When the sodium calcium thallium silicide NaCaTlSi [F-43m] is calculated with DFT-PBEsol, the shear modulus (Hill average) is 23.07 GPa, the Young's modulus (Hill average) is 57.46 GPa, the elastic constant C11 is 66.58 GPa, the elastic constant C12 is 23.18 GPa, the elastic constant C44 is 24.03 GPa and the Poisson's ratio (Hill average) is 0.246.

When the lanthanum copper selenide LaCuSe2 [P63/mmc] is calculated with DFT-r2SCAN, the median energy of the optical transitions is 5.394 eV.

When intermetallic Ni4Cu3 [I4/mmm] (under biaxial strain of -0.75% in the (001) plane) is calculated with DFT-r2SCAN, the volume is 10.8 Å³/atom.

When the silver aluminum lead oxide AgAlPbO4 [I-4] is calculated with DFT-r2SCAN, the volume is 16.6 Å³/atom.

When the cadmium magnesium telluride Cd5Mg2Te7 [R3m] (uniaxially strained by -2.4% along [0001]) is calculated with mTASK, the electron effective mass is 0.17 m_e.

We ran DFT-r2SCAN on the copper cobalt selenide Cu2CoSe3 [Pmmn] and found that its density of states within about 0.4 eV of the Fermi level is 0.561 states/eV per atom.

When Al2AsBN2 [P3m1] is calculated with AM05 (remark: doubtful: it includes the strain energy of another functional's geometry), the formation energy is -0.80 eV/atom.

We ran LAK on MgZn7O8 [P3m1] (remark: doubtful: it includes the strain energy of another functional's geometry) and found that its formation energy is -1.94 eV/atom.

We ran DFT-PBEsol on the manganese hafnium fluoride MnHfF6 [Fm-3m] (noncoplanar tetrahedral spin state) and found that its largest spin moment on one atom is 4.580 μB and its energy relative to the parallel start is -1.435 meV per Mn atom.

We ran MACE-MPA-0 (machine-learned potential) on Mg5SSeTe3 [R3m] and found that its elastic constant C44 is 11.55 GPa, its Poisson's ratio (Hill average) is 0.350, its longitudinal speed of sound in a polycrystal is 4.338 km/s, its transverse speed of sound in a polycrystal is 2.086 km/s and its elastic Debye temperature is 223.3 K.

When CdSe2Te4Zn5 [P3m1] (with the lattice vectors of MgZn5Se2Te4) is calculated with PBEsol0, the calculated smallest direct gap is 1.789 eV.

We ran MACE-MPA-0 (machine-learned potential) on intermetallic Pt3Rh3Al2 [Pmmm] and found that its formation energy is -0.60 eV/atom.

We ran DFT-r2SCAN on Ti3CoPd2Ge3 [Amm2] (-0.5% biaxial strain in the (001) plane) and found that its lattice constant a is 3.710 Å, its lattice constant b is 11.30 Å, its lattice constant c is 6.352 Å, its density is 7.894 g/cm³, its mean distance to the nearest neighbour is 2.472 Å and its shortest distance from Ti to its first shell of neighbours is 2.619 Å.

When Ti2Co3Al [R-3m] is calculated with DFT-r2SCAN, the formation energy is -0.30 eV/atom.

When intermetallic Cu2AuAl [P4/mmm] is calculated with AM05, the volume is 13.4 Å³/atom.

We ran r²SCAN+rVV10 on HgCN2 (mercuric cyanamide) [P21/c] (at p = 2 GPa) and found that its longest distance from Hg to its first shell of neighbours is 2.118 Å and its change in volume is -4.303 %.

We ran HSE06+BSE on zinc-blende MgSe [F-43m] and found that its reflectance at 589 nm is 17.63 % and its refractive index at 589 nm is 2.448. Experiment gives MgSe (rock salt, Fm-3m) a refractive index of 2.44 (at 589 nm).

We ran PET-OMat-S (machine-learned potential) on MnSe (manganese monoselenide) [P63/mmc] (remark: not the ground state) and found that its bulk modulus is 27 GPa.

We ran DFT-r2SCAN on the copper nickel oxide CuNiO2 [C2/c] and found that its magnetic moment is 0.25 μB/atom.

We ran GW (G0W0@r²SCAN) on Pb7S6Se2Sn [C2/m] (-1.5% biaxial strain parallel to (100), zero out-of-plane strain) and found that its calculated smallest direct gap is 0.380 eV.

When intermetallic Co6PtPd [Fm-3m] is calculated with PET-OMat-S (machine-learned potential) (remark: without LO-TO splitting), the highest zone-center phonon is 255 cm-1.

We ran DFT-HSE06 on Fe3Co4Sn2 [P-3m1] and found that its formation energy is -0.21 eV/atom.

We ran SevenNet-0 (machine-learned potential) on AsB8N2P3Sb2 [C2] and found that its lowest optical phonon at the zone centre (negative if imaginary) is 116.9 cm⁻¹.

When intermetallic U2RuGa8 [P4/mmm] is calculated with DFT-HSE06 (remark: not the ground state), the density of states within about 0.4 eV of the Fermi level is 0.317 states/eV per atom and the spin polarisation near the Fermi level is -3.24 %.